wurtzite SZn in P63mc, neutral hydrogen interstitial, under -0.5% of biaxial strain in the (0001) plane, 36-atom cell by RPBE => largest on-site spin moment 0.328 μ_B
GeHfNbO8Ti in P222 by r2SCAN => largest on-site spin moment 0.626 μ_B
SbTiO3 in R3m by r2SCAN => largest on-site spin moment 0.849 μ_B
normal spinel CoGa2O4 by revPBE => largest on-site spin moment 2.574 μ_B